Computed values

According to transition-state theory on ωB97M-V//r2SCAN+rVV10, the reaction O-H* + WF6 → O-WF5* + HF (first ligand exchange) on hydroxylated In₂O₃ (bixbyite) (111), 3.4 bridging OH/nm^2 (slab model with a 1.78 nm² lateral cell) (remark: r2SCAN+rVV10 missed its lab check on barriers; other bonds change too; the products lie above the transition state) has a log10 of the rate constant of crossing the barrier in s⁻¹ (from the adsorbed state, 100 °C) of 0.1, a log10 of the rate constant of crossing the barrier in s⁻¹ (from the adsorbed state, 200 °C) of 2.8, a log10 of the rate constant of crossing the barrier in s⁻¹ (from the adsorbed state, 300 °C) of 4.6 and a log10 of the rate constant of crossing the barrier in s⁻¹ (from the adsorbed state, 400 °C) of 5.8.

According to r2SCAN, interstitial Br in TaN in P-6m2 (Br takes a site of N and pushes that atom out, under 1 bar each of HBr and H2, if no compound forms) (remark: not checked against measurements; the small cell strains the interstitial, raising its energy) has a log10 of the solubility in Br atoms per host atom (100 °C) of -172.4, a log10 of the solubility in Br atoms per host atom (400 °C) of -98.0 and a log10 of the solubility in Br atoms per host atom (800 °C) of -63.4.

According to LC-ωPBE-D3(BJ)/SMD//B3LYP-D4, hydrolysis of the Si–N bond in the silicon nitride cluster model Si(OH)₃-NHSi(NH₂)₃ by water in aqueous solution (model with 3 extra explicit waters, reacting associatively in pure water) (remark: this method missed its lab check; ωB97M-V's Si-N barriers are far below those from measured etch rates) has a Gibbs energy barrier at 25 °C (largest rise from the reactants or any minimum reached first) of 71.6 kJ/mol and a log10 of the Eyring rate per bond in s⁻¹ (25 °C, in pure water) of 0.2.

According to BEEF-vdW on rescaled rev-vdW-DF2 geometries, subsurface interstitial Si under the Al-terminated Al3Ti(110) surface (1.4 Si atoms/nm², most stable site 2.15 to 5 Å deep) (remark: the same calculation in rev-vdW-DF2 missed its lab check on pure metals; metastable, as a structure with a displaced host atom lies over 1 eV lower) has an absorption energy (Si taken from solid Si, negative if exothermic) of 1.42 eV.

At the HSE06 ΔSCF on r2SCAN+rVV10 geometries level, an O atom (in C6H18N3O3Ti; bonded to O and C, and to Ti of the surface) of the adsorbed product of the step O-Ti(NMe2)3* + O3 → O-Ti(NMe2)2(NMeCH2-OOOH)* (earlier: Ti(NMe2)4 binds at O-H and loses NMe2 as HNMe2) on hydroxyl-covered anatase TiO₂(001) with a terminal OH density of 4.7 × 10¹⁴ cm⁻² (areal coverage of 0.78 per square nanometer) (remark: not checked against measurements; the real surface's full reconstruction is left out; the product may have lower forms; less sure, as electrons probably drifted into a level that the hole pulls down) shows a core-level O 1s binding-energy shift (relative to O bonded to O in gaseous O3) of -2.89 eV.

At the RPBE + transition-state theory with r2SCAN vibrations level, Al₆Re in Cmcm, orthorhombic (0.2 atomic percent excess rhenium) (remark: the same calculation in r2SCAN missed its lab check on diffusion in compounds; a lower path may exist) shows a Arrhenius activation energy at 300 °C of the net-transport (not tracer) diffusivity of whole formula units (along b) of 2.46 eV, a log10 of the net-transport (not tracer) diffusivity of whole formula units in cm²/s at 100 °C (along b) of -34.8, a log10 of the net-transport (not tracer) diffusivity of whole formula units in cm²/s at 300 °C (along b) of -23.2 and a log10 of the net-transport (not tracer) diffusivity of whole formula units in cm²/s at 400 °C (along b) of -20.0.

At the LAK on r2SCAN geometries level, a Ga atom (bonded to 5 O; 3.53 Å from the defect) at an O vacancy (charge 0; the missing O was bonded to 1 In, 1 Ga and 1 Zn; nearest metals Ga at 1.5 Å, In at 1.8 Å, Zn at 2.5 Å, Ga at 3.3 Å and Ga at 3.5 Å) in In-Ga-Zn oxide (amorphous, 1:4:1 metal atomic ratio) (remark: such values missed their lab check; a learned potential made the glass) shows a quadrupole coupling C_Q of ⁷¹Ga of -15.3 MHz.

According to HSE06, an O vacancy near the interface of SiO₂ on strain-relaxed Si₀.₇₅Ge₀.₂₅(001) (d = 3.1 Å from interface 1 into a-SiO₂, local coordination 2 × Si) (remark: one site in one model) has a net spin moment (charge state 0) of 0.00 μB and a shortest distance across the vacancy, Si-Si (charge state 0) of 2.47 Å.

At the harmonic transition-state theory on rev-vdW-DF2 level, the decomposition of surface-bound MoO₂I₂ to surface-bound MoOI₂ and O on Mo(321) with 5.4 coadsorbed Si atoms per nm² (slab area 1.11 × 10⁻¹⁴ cm² per cell) (remark: this method missed its lab check on clean surfaces' barriers; may be too fast, as any rise to the separated fragments isn't counted) shows a log10 of the reaction probability per collision from the gas (300 °C) of 0.0.

At the r2SCAN+rVV10 level, a surface N atom (bonded to 3 Si, and to Si of the adsorbate; level with the adsorbate-free surface's top heavy atom) beside intact adsorbed SiMe2(NMe2)2 on clean (0001) surface of β-Si₃N₄ (areal coverage of 0.67 per square nanometer) (remark: the surface is metastable, as it has a lower form; at best metastable, as a reacted form is lower) shows a shortest bond length N-Si of 1.72 Å, a longest bond length N-Si of 1.82 Å and a bond length N-Si (to the adsorbate) of 2.16 Å.

At the rev-vdW-DF2//r2SCAN+rVV10 level, the removal of one surface atom as GeBr(g) on partially Br-substituted Ge(110):H (one H per top Ge atom, 0.7 H nm⁻² exchanged for Br) (periodic surface cell, 1.36 nm² in area) (remark: not checked against measurements; an upper bound) shows a removal energy (at the easiest site found, with any ligands taken from the surface) of 3.91 eV.

According to r2SCAN, a-SiOC with 9% C and no H, with a single Co interstitial (q = +1, mean over supercells) (remark: the glass is a bond-switching model) has a Bader charge of Co (at the start of migration) of 0.83 e, a net spin moment (at the start of migration) of 2 μB, a distance from Co to its nearest atom (at the start of migration) of 2.01 Å and a strain energy of the glass (at the start of migration) of 0.45 eV.

According to ωB97X-D3(BJ), the reactant complex of the gas-phase ligand exchange Co(tmeda)Cl2 + SiH3N(CH3)2 → Co(N(CH3)2)(tmeda)Cl + SiH3Cl (quartet; tmeda: tetramethylethylenediamine) has a Co-Cl distance (bond that the reaction breaks) of 2.30 Å, a Co-Cl Mayer bond order (bond that the reaction breaks) of 0.72, a Si-N distance (bond that the reaction breaks) of 1.79 Å, a Si-N Mayer bond order (bond that the reaction breaks) of 0.88, a Co-N distance (bond that the reaction forms) of 2.24 Å and a Co-N Mayer bond order (bond that the reaction forms) of 0.30.

At the r2SCAN level, the V_Al–N_O complex in corundum (Al₂O₃) (charge -1, C1 symmetry, atom: the defect's N, with 1 O and 2 Al as neighbours) shows an on-site force constant (stiffest axis, with all other atoms held) of 26.4 eV/Å², an on-site force constant (middle axis, with all other atoms held) of 20.8 eV/Å² and an on-site force constant (softest axis, with all other atoms held) of 10.0 eV/Å².

At the PBEsol on HSE06 geometries level, the Oᵢ–In_Ga complex in beta-Ga₂O₃ (charge -1, spin 1/2, on the Ga site with 6 O at a mean 2.00 Å, about C1 symmetry, nucleus: Ga with 6 O at 1.85 to 2.10 Å, 3.36 Å from the atom with the most spin) (remark: this charge is never the stable one) shows a quadrupole coupling eQVzz/h of ⁶⁹Ga of -24.2 MHz and a net spin on the atom (in its Voronoi cell) of -0.001 electrons.

According to HSE06 on r2SCAN geometries, an O atom (bonded to 4 In; 3.30 Å from the defect) at an O vacancy holding two H (charge +2; as one H on metal and a hydroxyl; the missing O was bonded to 4 In; nearest metals In at 2.1 Å, In at 2.3 Å, In at 2.5 Å, In at 2.6 Å and Ga at 3.3 Å) in In-Ga-Zn oxide (amorphous, 4:1:1 metal atomic ratio) (remark: such values missed their lab check; a learned potential made the glass) has a quadrupole coupling C_Q of ¹⁷O of 3.22 MHz.

According to B3LYP-D4/C-PCM, acid-assisted Si–F hydrolysis of Si(OH)₃-F in water (acid: H₃O⁺) (1 further explicit water, etchant at 1 mol/L, associative path) (remark: this method missed its lab check; with so few waters the barrier may be far off) has a Gibbs energy rise at 25 °C (between the two points that set ωB97M-V's barrier) of 114.3 kJ/mol.

At the rev-vdW-DF2 level, the reaction Mo(Cp)* + H* → Mo* + CpH* on Si-terminated Mo5Si3(110) (remark: this method missed its lab check) shows an activation barrier from the separately adsorbed reactants of 3.69 eV.

At the PBE0-D3(BJ)/SMD//B3LYP-D4 level, rupture of the Si-O bond in the BSG cluster model Si(OH)₃-OB(OH)₂ by 2HF (aq) (explicit solvation by 3 extra waters, 1 molar etchant in preassociated form, associative channel) (remark: this method missed its lab check) shows a Gibbs energy barrier at 25 °C (largest rise from the reactants or any minimum reached first) of 55.8 kJ/mol and a log10 of the Eyring rate per bond in s⁻¹ (25 °C, 1 mol/L of preassociated etchant) of 3.0.

According to PBEsol with a finer k-mesh on r2SCAN+rVV10 geometries, a capacitor at V = 0 (film: wurtzite Zn₀.₆₇Mg₀.₃₃O (0001), both electrodes: ZrN (111) with Zr termination) (8-cation-layer film, minority cations ordered in zigzag chains, rocksalt ZrN electrodes strained to the film lattice, monodomain) (remark: the same calculation in HSE06 missed its lab check; an interface reacted; carriers spilled into the film in r2SCAN+rVV10, so barriers and fields reflect a pinned band edge, not the interface) has an electron barrier (interface that the polarization points away from) of -0.23 eV, an electron barrier (interface that the polarization points toward) of -0.88 eV, a hole barrier (interface that the polarization points away from) of 1.85 eV and a hole barrier (interface that the polarization points toward) of 2.49 eV.

According to HSE06, the Fᵢ defect in ordered AlSb₀.₅As₀.₅ in P4̄m2, tetragonal (alloy with an ordered atomic arrangement) has a distance from the F atom to its nearest neighbour, Al (charge +1) of 1.75 Å, a distance from the F atom to its nearest neighbour, Al (charge 0) of 1.97 Å and a distance from the F atom to its nearest neighbour, Al (charge -1) of 1.94 Å.

At the r2SCAN-D4//ωB97X-D3(BJ) level, the gas-phase silylation Hf(N(CH3)2)4 + SiHCl3 → Hf(N(CH3)2)3(SiCl3) + HN(CH3)2 (remark: not checked against measurements) shows a reaction enthalpy at 298 K of 45.6 kJ/mol.

According to HSE06 ΔSCF, a Hf atom (bonded to 5 O at 1.98 to 2.17 Å and 1 F at 2.72 Å; bonded to the added F; 0.9 Å into the amorphous HfO2 from the interface) at an O vacancy with added F (charge +1; 0.9 Å into the amorphous InGaZnO4 from the interface) in a stack of amorphous HfO₂ on an amorphous InGaZnO₄ substrate (remark: atoms' shifts narrowly missed their lab check; one small model of the interface; includes a wider rearrangement of the stack; the frozen core made Hf's shifts 21% too large in test molecules) has a core-level Hf 4f binding-energy shift (relative to the same atom without the defect) of -0.31 eV.

At the r2SCAN+rVV10//rev-vdW-DF2 level, NiCl₂(a) + Si(CH₃)₃(a) → NiCl(a) + SiCl(CH₃)₃(a) on a Ni(111) surface (remark: the same calculation in rev-vdW-DF2 missed its lab check; only an estimate, as no saddle converged) shows an activation barrier from the separately adsorbed reactants of 1.75 eV.

According to r2SCAN ΔSCF on HSE06 geometries, an N atom (bonded to 4 Ga at 1.90 to 2.00 Å; 2.5 Å from the defect's centre; 1.6 Å into the GaN from the interface at the Ga face (0001) of GaN) at interstitial H (charge -1; 0.1 Å into the amorphous Al2O3 from the interface at the Ga face (0001) of GaN) in a stack of Al₂O₃/GaN(0001) stack (remark: atoms' shifts narrowly missed their lab check; one small model of the interface; the glass has partly ordered) has a core-level N 1s binding-energy shift (relative to the same atom without the defect) of -0.95 eV.

At the rev-vdW-DF2 level, an ordered monolayer of the carboxylic acid C13H10O2 (R-COOH → RCOO* + H*, R = biphenyl-4-yl, H* on a surface anion) on HfO₂(001) (monoclinic, clean surface) (coverage 2.53 molecules nm⁻², 2 per surface cell) (remark: this kind of calculation missed its lab check; such tilts were far too large; includes a rearrangement of the surface) shows a mean tilt of the tails from the surface normal of 47 degrees.

At the DD-PBE0 on HSE06 geometries level, the Niᵢ–B_Si complex in Si (charge 0, spin 1/2, about Cs symmetry, nucleus: Si with 4 Si at 2.36 to 2.38 Å, 2.93 Å from the atom with the most spin, mean of 2 alike) (remark: another electronic state than HSE06's; the isotropic part lacks core polarization) shows an isotropic ²⁹Si hyperfine coupling a of 1.63 MHz and an axial ²⁹Si hyperfine coupling b (A∥ = a + 2b) of 0.33 MHz.

At the ωB97X-D3(BJ) level, the gas-phase TS for protolytic formation of MoO(NH₂)₃Cl from MoO(NH₂)₂Cl₂ and NH₃ with release of HCl (elementary reaction 2 of 2 in the spin-singlet route) shows a Mo-Cl distance (bond that the reaction breaks) of 3.91 Å, a Mo-Cl Mayer bond order (bond that the reaction breaks) of 0.05, a H-N distance (bond that the reaction breaks) of 1.46 Å, a H-N Mayer bond order (bond that the reaction breaks) of 0.26, a Mo-N distance (bond that the reaction forms) of 2.06 Å and a Mo-N Mayer bond order (bond that the reaction forms) of 0.86.

At the PBE0-D3(BJ) on r2SCAN+rVV10 geometries level, the reaction Si-O + NH3 → Si-NH2 + H-O of one molecule with one Si-O bond in borosilicate glass with four B to 15 Si (modelled as Si30B8O72) (at one 1.61 Å bond picked as typical, with the attacked Si bonded to 4 O, and the leaving O to 2 Si at an angle of 144° to the bond) (remark: the same calculation in r2SCAN+rVV10 missed its lab check on reaction energies; the glass is a bond-switching model) shows a reaction energy (from the free gas and the empty glass, negative if favourable) of 0.81 eV.

At the transition-state theory on HSE06-D3(BJ)//r2SCAN+rVV10 level, the reaction SiH2Cl2(g) + H* → SiHCl2* + H2(g) (exchange with a surface group; the two bonds swap partners) at a surface Sn atom next to Ge on H-covered Ge(001)-2×1 (2.56 nm² cell) (remark: not checked against measurements; a lower path may exist) shows a log10 of the rate of crossing the barrier in s⁻¹ (from the gas at 1 Torr, per free site, 300 °C) of -13.5, a log10 of the rate of crossing the barrier in s⁻¹ (from the gas at 1 Torr, per free site, 400 °C) of -11.2, a log10 of the rate of crossing the barrier in s⁻¹ (from the gas at 1 Torr, per free site, 500 °C) of -9.5, a log10 of the rate constant of crossing the barrier in s⁻¹ (from the adsorbed state, 300 °C) of -5.7, a log10 of the rate constant of crossing the barrier in s⁻¹ (from the adsorbed state, 400 °C) of -3.0 and a log10 of the rate constant of crossing the barrier in s⁻¹ (from the adsorbed state, 500 °C) of -1.0.

At the HSE06 on r2SCAN geometries level, an O atom (bonded to 2 In and 1 Ga; 3.36 Å from the defect) at an O vacancy holding one H (charge +1; as H on metal; the missing O was bonded to 3 In; nearest metals In at 2.0 Å, In at 2.5 Å, In at 3.2 Å, In at 3.3 Å and Ga at 3.5 Å) in In-Ga-Zn oxide (amorphous, 3:2:1 metal atomic ratio) (remark: such values missed their lab check; a learned potential made the glass) shows a quadrupole coupling C_Q of ¹⁷O of 6.10 MHz.

According to r2SCAN, one impact of a neutral 25 eV Ar atom on single layer of WSe₂ (along the surface normal, aimed 0.1 Å off the outermost atom (Se), line of flight 0.10 Å from Se at the top and 1.81 Å from W 1.7 Å down from the top, substrate at 0 K) (remark: not checked against measurements; one trajectory, not a mean) has a lasting energy change (of the relaxed slab and whatever left it, at rest, over the untouched slab and the free projectile) of 5.33 eV.